Calculated properties

Crystal, Space group, System, Functional, Remark, Result
melt-quenched amorphous InGaZnO4 (quench rate 3 K/ps), -, "H atom (of a hydroxyl; nearest O at 1.001 and 1.71 Å; its O has Zn at 2.00 Å (which has 5 O), Zn at 2.05 Å (4 O), In at 2.21 Å (5 O)) at interstitial H (charge +1; as a hydroxyl; nearest metals Zn at 2.4 Å, Zn at 2.4 Å, In at 2.5 Å, Ga at 2.6 Å and Ga at 2.9 Å)", HSE06 on r²SCAN geometries, "such values missed their lab check, which had only other elements; a learned potential made the glass; includes a lasting rearrangement of the glass", ²H quadrupole coupling C_Q (eQV_zz/h) 0.190 MHz; EFG tensor asymmetry 0.08
first transition state in the aqueous cleavage of the Si-H bond of Si(OSiH3)(SiH3)(OH)-H (a cluster model of silicon with oxygen) by HF, -, "3 further explicit waters, etchant at 1 mol/L, associative path; at this point: Si-F forms and 3 H transfers", B3LYP-D4/C-PCM, -, internuclear distance of the scissile Si–H bond to the leaving group 1.481 angstrom; magnitude of the imaginary wavenumber 541 cm^-1; Si-F distance (forming bond) 1.925 angstrom; angle of the bond being formed to the leaving-group bond 84 deg
ZnMe2 adsorbed on bare Ru(0001), -, "coverage 0.99 × 10¹⁴ cm⁻², molecular state", r²SCAN+rVV10, "at best metastable, as a reacted form is lower in r2SCAN+rVV10", net Bader charge of the adsorbate 0.00 e; work function shift upon adsorption -0.73 eV
Ta on Mo's site in free-standing monolayer 2H-MoTe2, -, -, dielectric-dependent range-separated hybrid r²SCAN, such values missed their lab check, ε(0/-) − E_v 0.71 eV; E_c − ε(0/-) 1.19 eV; vacuum-referenced (0/-1) charge transition level -4.69 eV
Cl-for-Sc substitution at the coincidence-type interphase boundary between (111)-oriented Al3Sc and (0001)-oriented Ti, -, "one impurity atom per 0.87 nm², near-coincidence match of 1:4 surface cells, in-plane rotation 0°, misfit accommodated by straining the titanium -1.6% and -1.6%", GGA-PBEsol, "the same calculation in r2SCAN missed its lab check; an idealized interface, with no sites tried inside the Ti; the conductor would break within itself first", "Rice-Wang change in work of separation per solute atom, solute on the Al3Sc fracture surface (negative if embrittling) -0.17 eV"
third transition state in the aqueous cleavage of the Si-N bond of Si(SiH3)(NH2)2-NHSiH3 (a cluster model of silicon-rich nitride) by HF2⁻, -, "3 further explicit waters, etchant at 1 mol/L, associative path; at this point: H transfer", B3LYP-D4/C-PCM, -, internuclear distance of the scissile Si–N bond to the leaving group 1.936 angstrom; magnitude of the imaginary wavenumber 899 cm^-1
diamond-cubic Ge, Fd-3m, "Au on Ge's site, charge -1, no free-carrier scattering", r²SCAN + T-matrix and Boltzmann transport, "this method missed its lab check on dopants that give free carriers; rough, as its electronic state depends on the k-points; sensitive to a small gap between the defect's levels", "κ_L at room temperature with 1 × 10¹⁷ defects/cm³ 59.9 W/(m K); phononic thermal conductivity at room temperature with 1 × 10¹⁸ defects per cubic centimeter 56.6 W/(m K); lattice thermal conductivity κ_l (300 K, 1e19 defects/cm³) 43.3 W/(m K); phonon thermal conductivity at room temperature and a defect density of 1 × 10²⁰ cm⁻³ 21.2 W/(m K)"
NiCl2* + SiH3* → NiCl* + SiH3Cl* on NiSi2(111) (Si termination), -, -, RPBE//rev-vdW-DF2, this method puts whole depositions too far uphill, "surface reaction energy ΔE, each adsorbate in its own cell -0.21 eV"
t-phase ZrO2 (P42/nmc) with 6.25% Y (cation-site basis) and 1.56% compensating O vacancies (O-site basis), -, "film constrained in plane to the (001) net of the polar phase, biaxially strained by +1%, own lowest-energy orientation, alloy modeled by one Zr30Y2O63 SQS", r²SCAN+rVV10, -, effective coordination of Y atoms 7.5; mean Y bond length 2.326 angstrom; effective coordination of Zr atoms 6.2; mean Zr bond length 2.146 angstrom; effective coordination of O atoms 3.2; mean O bond length 2.154 angstrom
solid Pb(Me)4, -, "molecular crystal, space group Pa-3, 8 formula units per primitive cell", rev-vdW-DF2, the crystal has an imaginary mode, average Pb–C bond length 2.263 angstrom; shortest intermolecular d(H···H) 2.33 angstrom; nearest C–H distance between neighboring molecules 2.92 angstrom; shortest intermolecular d(C···C) 3.83 angstrom
addition WO2Cl2(g) + NH3(g) → W(NH2O)(OH)Cl2(g), -, -, PW6B95-D3(BJ)//ωB97X-D3(BJ), "not checked against measurements; DFT didn't confirm the whole path; part of the path wasn't followed, so the barrier may be higher; strong spin-orbit coupling is left out", enthalpy of the singlet transition state for step 2 of 2 relative to the separated reactants at 298 K 380.5 kJ/mol
clean (100)-oriented TiN surface, -, "reaction [C2H6N]* + Ru(tmm)(CO)3 → [C2H6N]Ru(tmm)(CO)2* + CO (Ru(tmm)(CO)3 = tricarbonyl(trimethylenemethane)ruthenium) at a full inhibitor layer of bis(dimethylamino)dimethylsilane (bound by SiMe2(NMe2)2 → SiC4H12N* + C2H6N*; 1.1 per nm²), cell footprint 1.78 nm², gas pressure set to 10 Pa", transition-state theory on optB88-vdW//r²SCAN+rVV10, not checked against measurements; its electronic state is in doubt; other bonds change too; with estimated vibrations, "lg(k_rev/s⁻¹), T = 250 °C 11.1; E_a,des of the gaseous product at 250 °C (Arrhenius) 0.96 eV; log10 k_des (k_des in s⁻¹) for the gaseous product at 250 °C 4.6"
Si2N2O, Cmc21, "interstitial H, net spin 1 μB at charge 0 and 0 μB at charge -1", r²SCAN, one charge is never the lowest (negative U), generalised configuration coordinate offset ΔQ between the 0 and -1 charge states 3.56 amu^½ Å; ΔR_max between charge states 0 and -1 1.42 angstrom
B-O bond-breaking reaction in wet etching of borosilicate glass (modeled as a B(OH)F-OSi(OH)3 cluster) by aqueous OH⁻, -, "microsolvated by 3 extra waters, 1 mol/L etchant, associative route", ωB97M-V/SMD//B3LYP-D4, this method missed its lab check, "electronic energy change on forming the reactant complex from the isolated reactants -106.6 kJ/mol; electronic energy of the first transition state (B–O bond formation with hydrogen transfer) with respect to the isolated reactants -90.0 kJ/mol; E_el(adduct intermediate) − E_el(separated reactants) -155.6 kJ/mol; relative electronic energy of TS2 (B-O scission, separated reactants as zero) -84.5 kJ/mol; electronic energy of the post-reactive complex measured from the reactants at infinite separation -144.9 kJ/mol"
Si, -, "single vacancy adjacent to a chlorine interstitial defect, N↑ − N↓ equivalent to 0 μB at q = +1 and 1 μB at q = 0", HSE, "may be a broken-symmetry spin state; such barriers missed their lab check, and real ones can be far lower", "Marcus hole-capture barrier, q = 0 0.73 eV"
cleavage of the Si(OH)2-Si backbond by HF2⁻ in water on an edge of the H-capped Si10 cage model of Si(100), -, "microsolvated by 3 extra waters, 1 mol/L etchant, associative route", LC-ωPBE-D3(BJ)/SMD//B3LYP-D4, this method missed its lab check, Gibbs energy ΔG of the post-reactive complex relative to the reactants at infinite separation (25 °C) -60.8 kJ/mol
isolated system of one neutral nickel atom and one neutral germanium atom, -, "lowest electronic state found, unrestricted calculation", scalar-relativistic r²SCAN, -, number of spin-up minus spin-down electrons with the atoms 0.25 Å apart 2; number of spin-up minus spin-down electrons with the atoms 0.3 Å apart 2; number of spin-up minus spin-down electrons with the atoms 0.35 Å apart 2; number of spin-up minus spin-down electrons with the atoms 0.4 Å apart 2; number of spin-up minus spin-down electrons with the atoms 0.45 Å apart 0.00; number of spin-up minus spin-down electrons with the atoms 0.5 Å apart 2
"amorphous multicomponent oxide with In, Ga and Zn cations in a mole ratio of 2:1:2", -, "In atom (bonded to 6 O at 2.05 to 2.63 Å), non-defective cell, melt-quench realization 3", LAK on r²SCAN geometries, "such values missed their lab check, which had only other elements; a learned potential made the glass", ¹¹⁵In NQCC (C_Q) -264 MHz
C2H2_ads → CHC_ads + H_ads step on the Ru/Si-terminated surface of CsCl-type RuSi(110), -, -, rev-vdW-DF2, this method missed its lab check, "transition-state energy relative to the adsorbed reactant 1.18 eV; E_a,app (from the gas-phase reactant) -0.68 eV"
interstitial F in amorphous In-Ga oxide (In:Ga = 3:1), -, "at a site where it rests at charge -1 as a fluoride ion, with F bonded to In at 2.07 Å, In at 2.08 Å, Fermi level at the conduction band minimum, against ½F2", DD-PBE0, a learned potential made the glass; not checked against measurements; one site in one model, ΔE_f (charge -1) -3.05 eV
short-circuited TiN(110)/Hf0.5Zr0.5O2(001)/TiN(110) capacitor with a ferroelectric Pca2_1 film, -, "8 cation planes thick, ordered alloy, rock-salt TiN strained to fit the film, abrupt single-domain model, polarization counted from cubic fluorite, planes counted from the interface that the polarization points away from", r²SCAN+rVV10, not checked against measurements, polar cation–anion off-centring along the film normal in cation layer 2 0.16 angstrom; polar cation–anion off-centring along the film normal in cation layer 3 0.21 angstrom; polar cation–anion off-centring along the film normal in cation layer 4 0.22 angstrom; polar cation–anion off-centring along the film normal in cation layer 5 0.22 angstrom; polar cation–anion off-centring along the film normal in cation layer 6 0.21 angstrom; polar cation–anion off-centring along the film normal in cation layer 7 0.17 angstrom
an isolated pair of neutral F and Fe atoms, -, "lowest electronic state found, relative to the separate atoms", scalar-relativistic MP2, not checked against measurements, E_int at R = 1.5 Å -3.416 eV
the aqueous cleavage of the Si-H bond of SiH(SiH3)2-H (a cluster model of silicon) by HF2⁻ with NH4⁺, -, "3 further explicit waters, etchant at 1 mol/L, its parts already together, associative path", DLPNO-CCSD(T)/CBS//B3LYP-D4 plus ωB97M-V/SMD solvation, this method missed its lab check, activation free energy at 25 °C (largest rise from the reactants or any earlier minimum) 94.5 kJ/mol; log10 of the Eyring rate constant per bond (s⁻¹) at 25 °C and 1 M preassociated etchant -3.8
"amorphous multicomponent oxide with In, Ga and Zn cations in a mole ratio of 10:1:1", -, "Ga atom (bonded to 4 O and 1 H; to 5 O without the defect; 1.75 Å from the defect) at an O vacancy holding two H (charge 0; as two H on metals; the missing O was bonded to 2 In, 1 Ga and 1 Zn; nearest metals Ga at 2.2 Å, Zn at 2.2 Å, In at 2.2 Å, In at 2.3 Å and In at 3.6 Å)", HSE06 on r²SCAN geometries, such values missed their lab check; a learned potential made the glass, ⁷¹Ga NMR quadrupolar coupling parameter C_Q 14.3 MHz